DFT results

Task: estimate the r²SCAN result for Ca$_{2}$Dy$_{2}$N$_{4}$NbO$_{8}$TaTi$_{2}$ (space group P1) (remark: 4f levels left out).
Answer: computed band gap 1.9 eV

Q: What does r2SCAN+U with independent particles and HSE06's gap give for Nb$_{2}$O$_{9}$V$_{4}$ (space group P-3c1) (gap: HSE06, wavelength: 589, thickness: 30)?
A: The difference in optical absorption threshold between polarizations is 0.07 eV, the abs. coeff. (589 nm) is 27.80 per μm, the photovoltaic efficiency limit for an absorber thickness of 30 nm is 19.3 % and the high-frequency dielectric constant ε$_{∞}$ in the independent-particle approximation is 7.83.